Computed values

Task: estimate the LAK on r²SCAN geometries result for a Ga atom (bonded to 6 O; 2.53 Å from the defect) at interstitial H (charge +1; as a hydroxyl; nearest metals Ga at 2.3 Å, In at 2.4 Å, Ga at 2.5 Å, In at 2.7 Å and Ga at 2.8 Å) in amorphous indium-gallium oxide (1:5 In:Ga) (remark: such values missed their lab check; a learned potential made the glass).
Answer: ⁷¹Ga quadrupole coupling C_Q (eQV_zz/h) 13.5 MHz

Q: What does r²SCAN with semicore states give for a Ga atom (bonded to 4 O at 1.77 to 1.86 Å) in amorphous In-Ga-Zn oxide (In:Ga:Zn = 1:4:1) (defect-free, quenched sample 6) (remark: such values missed their lab check; a learned potential made the glass)?
A: The ⁷¹Ga quadrupole coupling C_Q (eQV_zz/h) is -22.6 MHz.

Q: What does r2SCAN give for a Ga atom (neighbours O at 1.84, 1.88 and 1.94 Å; H at 1.60 Å; nearest metal Ga at 2.86 Å; 1.6 Å from the defect) at an O vacancy holding two H (charge 0; as two H on metals; the missing O was bonded to 2 Ga and 1 Zn; nearest metals Ga at 2.0 Å, Zn at 2.0 Å, Ga at 2.3 Å, Ga at 3.2 Å and Ga at 3.2 Å) in amorphous gallium-zinc oxide (2:1 Ga:Zn) (remark: such values missed their lab check; a learned potential made the glass)?
A: The ⁷¹Ga quadrupole coupling C_Q (eQV_zz/h) is -16.8 MHz and the EFG asymmetry parameter η is 0.56.

Task: estimate the HSE06 on r²SCAN geometries result for a Ga atom (bonded to 4 O; 3.04 Å from the defect) at an O vacancy (charge +2; the missing O was bonded to 1 In, 2 Ga and 1 Zn; nearest metals Ga at 2.1 Å, Ga at 2.3 Å, In at 2.7 Å, Ga at 3.0 Å and Zn at 3.0 Å) in amorphous 2:1:1 indium-gallium-zinc oxide (remark: such values missed their lab check; a learned potential made the glass; includes a lasting rearrangement of the glass).
Answer: ⁷¹Ga quadrupole coupling C_Q (eQV_zz/h) 21.7 MHz

Task: estimate the r2SCAN result for a Ga atom (bonded to 5 O; 3.90 Å from the defect) at interstitial H (charge -1; as H on metal; nearest metals Ga at 1.6 Å, Ga at 2.3 Å, Ga at 2.5 Å, Ga at 2.7 Å and Ga at 3.0 Å) in amorphous 2:3:1 indium-gallium-zinc oxide (remark: such values missed their lab check; a learned potential made the glass; usually not the lowest form at this charge).
Answer: ⁷¹Ga quadrupole coupling C_Q (eQV_zz/h) -11.2 MHz and EFG asymmetry parameter η 0.70

Task: estimate the LAK on r²SCAN geometries result for a Ga atom (bonded to 4 O at 1.85 to 1.87 Å) in amorphous gallium-zinc oxide (5:1 Ga:Zn) (quenched structure 5, no defects) (remark: such values missed their lab check; a learned potential made the glass).
Answer: ⁷¹Ga quadrupole coupling C_Q (eQV_zz/h) -17.0 MHz

Q: What does LAK on r²SCAN geometries give for a Ga atom (bonded to 4 O at 1.84 to 1.89 Å) in amorphous gallium-zinc oxide (1:1 Ga:Zn) (quenched structure 5, no defects) (remark: such values missed their lab check; a learned potential made the glass)?
A: The ⁷¹Ga quadrupole coupling C_Q (eQV_zz/h) is 35.3 MHz.

Task: estimate the LAK on r²SCAN geometries result for a Ga atom (bonded to 5 O; to 4 O without the defect; 3.45 Å from the defect) at interstitial H (charge -1; as H on metal; nearest metals Ga at 1.6 Å, In at 2.1 Å, In at 2.6 Å, In at 3.2 Å and In at 3.5 Å) in amorphous indium-gallium oxide (2:1 In:Ga) (remark: such values missed their lab check; a learned potential made the glass; usually not the lowest form at this charge).
Answer: ⁷¹Ga quadrupole coupling C_Q (eQV_zz/h) -8.7 MHz

Task: estimate the LAK on r²SCAN geometries result for a Ga atom (bonded to 4 O; 2.54 Å from the defect) at interstitial H (charge -1; as H on metal; nearest metals Zn at 1.6 Å, Zn at 1.9 Å, Ga at 2.5 Å, Zn at 2.6 Å and Ga at 3.0 Å) in amorphous In-Ga-Zn oxide (In:Ga:Zn = 1:1:2) (remark: such values missed their lab check; a learned potential made the glass; usually not the lowest form at this charge).
Answer: ⁷¹Ga quadrupole coupling C_Q (eQV_zz/h) -22.4 MHz

Task: estimate the r2SCAN result for a Ga atom (bonded to 5 O; to 6 O without the defect; 2.39 Å from the defect) at an O vacancy with one H 2.3 Å away (charge -1; as H on metal; the missing O was bonded to 2 In and 2 Ga; the metals nearest to the vacant site are In at 1.8 Å, Ga at 2.2 Å, In at 2.4 Å, Ga at 2.4 Å and In at 2.8 Å) in amorphous 3:2:1 indium-gallium-zinc oxide (remark: such values missed their lab check; a learned potential made the glass; metals trap two of the electrons, and in HSE06 such forms are almost never as stable as charge +1).
Answer: ⁷¹Ga quadrupole coupling C_Q (eQV_zz/h) -7.1 MHz and EFG asymmetry parameter η 0.56

Q: What does LAK on r²SCAN geometries give for a Ga atom (bonded to 5 O at 1.86 to 2.02 Å) in amorphous indium-gallium oxide (1:2 In:Ga) (quenched structure 3, no defects) (remark: such values missed their lab check; a learned potential made the glass)?
A: The ⁷¹Ga quadrupole coupling C_Q (eQV_zz/h) is 26.5 MHz.

Q: What does r2SCAN give for a Ga atom (bonded to 4 O; 3.16 Å from the defect) at interstitial H (charge -1; as H on metal; nearest metals In at 1.8 Å, Zn at 1.9 Å, Zn at 2.5 Å, Zn at 3.0 Å and Zn at 3.0 Å) in amorphous 1:3:6 indium-gallium-zinc oxide (remark: such values missed their lab check; a learned potential made the glass; usually not the lowest form at this charge)?
A: The ⁷¹Ga quadrupole coupling C_Q (eQV_zz/h) is -15.1 MHz and the EFG asymmetry parameter η is 0.70.

Task: estimate the r2SCAN result for a Ga atom (bonded to 5 O; 3.14 Å from the defect) at interstitial H (charge -1; as H on metal; nearest metals Ga at 1.5 Å, Zn at 2.3 Å, Ga at 3.1 Å, Ga at 3.2 Å and Ga at 3.2 Å) in amorphous 1:2:1 indium-gallium-zinc oxide (remark: such values missed their lab check; a learned potential made the glass; usually not the lowest form at this charge).
Answer: ⁷¹Ga quadrupole coupling C_Q (eQV_zz/h) 11.1 MHz and EFG asymmetry parameter η 0.63

Task: estimate the HSE06 on r²SCAN geometries result for a Ga atom (bonded to 4 O; 3.47 Å from the defect) at an O vacancy (charge 0; the missing O was bonded to 1 Ga and 2 Zn; nearest metals Zn at 1.3 Å, Ga at 1.6 Å, Zn at 1.7 Å, Zn at 3.4 Å and Ga at 3.5 Å) in amorphous gallium-zinc oxide (1:2 Ga:Zn) (remark: such values missed their lab check; a learned potential made the glass).
Answer: ⁷¹Ga quadrupole coupling C_Q (eQV_zz/h) -18.3 MHz

Task: estimate the LAK on r²SCAN geometries result for a Ga atom (bonded to 5 O; 3.72 Å from the defect) at an O vacancy holding two H (charge +2; as one H on metal and a hydroxyl; the missing O was bonded to 2 In and 2 Ga; nearest metals Ga at 2.0 Å, In at 2.3 Å, Ga at 2.3 Å, In at 3.0 Å and In at 3.3 Å) in amorphous In-Ga oxide (In:Ga = 1:1) (remark: such values missed their lab check; a learned potential made the glass; the sign means little, as η is near 1).
Answer: ⁷¹Ga quadrupole coupling C_Q (eQV_zz/h) -6.7 MHz

Task: estimate the HSE06 on r²SCAN geometries result for a Ga atom (bonded to 4 O; 3.73 Å from the defect) at interstitial H (charge +1; as a hydroxyl; nearest metals Ga at 2.6 Å, In at 2.7 Å, In at 2.7 Å, Ga at 3.0 Å and Zn at 3.4 Å) in amorphous InGaZnO4 (remark: such values missed their lab check; a learned potential made the glass; includes a lasting rearrangement of the glass).
Answer: ⁷¹Ga quadrupole coupling C_Q (eQV_zz/h) 21.5 MHz

Q: What does r2SCAN give for a Ga atom (with a share of the trapped electrons; neighbours O at 1.86, 1.87 and 1.88 Å; nearest metal Ga at 2.51 Å; 1.58 Å from the defect) at an O vacancy (charge 0; the missing O was bonded to 2 Ga and 1 Zn; nearest metals Ga at 1.6 Å, Ga at 1.8 Å, Zn at 2.5 Å, Zn at 3.0 Å and Zn at 3.4 Å) in amorphous gallium-zinc oxide (1:5 Ga:Zn) (remark: such values missed their lab check; a learned potential made the glass)?
A: The ⁷¹Ga quadrupole coupling C_Q (eQV_zz/h) is -11.6 MHz and the EFG asymmetry parameter η is 0.16.

Q: What does LAK on r²SCAN geometries give for a Ga atom (bonded to 5 O; 3.36 Å from the defect) at an O vacancy with one H 2.6 Å away (charge -1; as H on metal; the missing O was bonded to 4 Ga; the metals nearest to the vacant site are Ga at 1.5 Å, Ga at 1.8 Å, Ga at 2.3 Å, Ga at 2.3 Å and Ga at 3.3 Å) in a-Ga2O3 (remark: such values missed their lab check; a learned potential made the glass; metals trap two of the electrons)?
A: The ⁷¹Ga quadrupole coupling C_Q (eQV_zz/h) is -16.4 MHz.

Task: estimate the HSE06 on r²SCAN geometries result for a Ga atom (with a share of the trapped electrons; neighbours O at 1.86, 1.88 and 2.05 Å; nearest metal Zn at 2.41 Å; 2.38 Å from the defect) at an O vacancy holding one H (charge -1; as H on metal; the missing O was bonded to 2 Ga and 2 Zn; nearest metals Zn at 1.3 Å, Ga at 1.9 Å, Ga at 2.4 Å, Zn at 2.5 Å and Zn at 2.9 Å) in amorphous 1:1:4 indium-gallium-zinc oxide (remark: such values missed their lab check; a learned potential made the glass; metals trap two of the electrons, and in HSE06 such forms are almost never as stable as charge +1).
Answer: ⁷¹Ga quadrupole coupling C_Q (eQV_zz/h) -31.0 MHz and EFG asymmetry parameter η 0.70

Q: What does LAK on r²SCAN geometries give for a Ga atom (bonded to 4 O; 3.17 Å from the defect) at interstitial H (charge -1; as a hydroxyl; nearest metals Zn at 2.4 Å, Zn at 2.5 Å, Ga at 2.9 Å, Ga at 3.2 Å and In at 3.3 Å) in amorphous In-Ga-Zn oxide (In:Ga:Zn = 3:1:2) (remark: such values missed their lab check; a learned potential made the glass; it may ionize in a larger cell; metals trap two of the electrons, and in HSE06 such forms are almost never as stable as charge +1; includes a lasting rearrangement of the glass)?
A: The ⁷¹Ga quadrupole coupling C_Q (eQV_zz/h) is 20.1 MHz.

Q: What does HSE06 on r²SCAN geometries give for a Ga atom (bonded to 4 O; 3.54 Å from the defect) at an O vacancy (charge +2; the missing O was bonded to 3 In; nearest metals In at 2.2 Å, In at 2.5 Å, In at 3.1 Å, Ga at 3.5 Å and In at 3.5 Å) in amorphous 3:1:1 indium-gallium-zinc oxide (remark: such values missed their lab check; a learned potential made the glass)?
A: The ⁷¹Ga quadrupole coupling C_Q (eQV_zz/h) is -24.0 MHz.